Calculated properties

Calculations on CeSe3Y in Cmcm with r2SCAN+rVV10 yield an Y-site Vzz of -2.94 ×10²¹ V/m² and an EFG asymmetry parameter η at the Y site of 0.19.

Calculations on Ba2Cd2O2STe in P3m1 with r2SCAN+rVV10 yield a calculated energy gap of 1.06 eV.